Calculated properties

PtAu2Sn4 (C2/m, no. 12)
functional: r²SCAN
ρλ figure of merit along the worst transport axis: 24.4 ×10⁻¹⁶ Ω m²

NbNiSe2 (P21/c, no. 14)
functional: r²SCAN+rVV10
ρλ figure of merit along the worst transport axis: 118 ×10⁻¹⁶ Ω m²